Calculated properties

bare Ge(100) p(2×2) surface with tilted dimers, surface Ge atom (bonded to 3 Ge, and to O of the adsorbate; 0.6 Å below the adsorbate-free surface's top heavy atom; one of 2 alike) beside intact adsorbed O3, coverage 0.78 per nm² by HSE06 ΔSCF on r2SCAN+rVV10 geometries (remark: a 3p hole stands in for the 3d one; at best metastable, as a reacted form is lower) -> core-level Ge 3d5/2 binding energy (from the vacuum level of the adsorbate-free surface, calibrated to one measured line) 34.04 eV, core-level Ge 3d5/2 binding-energy shift (relative to the substrate's own line) 0.22 eV
dimerized (100) face of Si0.5Ge0.5, each dimer carrying OH on its silicon atom and H on its germanium atom, with the OH groups zigzagging from side to side along the row, surface Ge atom (bonded to 3 Si, and to Sn of the adsorbate; 1.5 Å below the adsorbate-free surface's top heavy atom) beside reacted Sn(NMe2)4 (turned into C8H26N4Sn (with H2 from the slab, on Ge)), coverage 0.82 per nm² by PBEsol ΔSCF on r2SCAN+rVV10 geometries (remark: its lab check passed, but had no case like this; one random arrangement of the alloy; a 3p hole stands in for the 3d one; other products may be lower) -> core-level Ge 3d5/2 binding energy (from the vacuum level of the adsorbate-free surface, calibrated to one measured line) 33.54 eV, core-level Ge 3d5/2 binding-energy shift (relative to the substrate's own line) 0.17 eV